At the DFT-r2SCAN level, V_AlV_Lu in Al₃Lu (space group Pm-3m) (remark: not checked against measurements; a lower path may exist) shows a migration volume of 4.6 Å³, a Vineyard attempt frequency of 25 THz and a magnitude of the saddle's imaginary frequency of 1.7 THz. At the ωB97M-V/C-PCM//B3LYP-D4 level, the reaction H₂O + Si(OH)₃(OSiF₂(OH)) → SiF₂(OH)₂ + Si(OH)₄ in aqueous solution (1 M undissociated species in pure water, implicit solvent only) (remark: checked against only a few measurements) shows a Gibbs energy of reaction at 25 °C of -1.6 kJ/mol. At the ωB97M-V/SMD//B3LYP-D4 level, the wet-etch step in which aqueous OH⁻ breaks the Si-O bond of Si(OH)₂-O in a Si(OH)₂O(SiH₂O)₂ ring model of strained SiO₂ (plus 3 explicit H2O, etchant conc. 1 M, proceeding associatively) (remark: this method missed its lab check) shows a gas-phase electronic part of the Gibbs energy barrier at 25 °C of 52.6 kJ/mol, a continuum solvation part of the Gibbs energy barrier at 25 °C of 6.9 kJ/mol, a zero-point part of the Gibbs energy barrier at 25 °C of -6.8 kJ/mol, a thermal enthalpy part of the Gibbs energy barrier at 25 °C of -3.2 kJ/mol and an entropic (-TΔS) part of the Gibbs energy barrier at 25 °C of 8.0 kJ/mol. According to HISS, a vacancy of Si in HfSiO4 (space group I41/amd) (net spin 3 μB at charge +1 and 2 μB at charge 0) (remark: the same atoms are lower as another defect; the spin is unsure; this method missed its lab check) has a transition level above valence band (+1/0) of 2.31 eV and a transition level below conduction band (+1/0) of 5.89 eV.